According to ωB97M-V/SMD//B3LYP-D4, the second transition state of Y-O bond rupture in the wet etching of Y2O3 by aqueous HF2⁻ (cluster model YCl2(H2O)-OY(OH)2(H2O)) (3 further explicit waters, etchant at 1 mol/L, a path on which the metal first binds the new group; at this point: Y-F forms) has a Wiberg bond order of the Y–F bond being formed of 0.10.